DFT results

AlC2Ti3 MAX phase | DFT-PBEsol | density ρ 4.33 g/cm^3 | density of states at the Fermi energy 0.30 per eV per atom; vs experimental value: density 4.2 g/cm³ (312 MAX phase)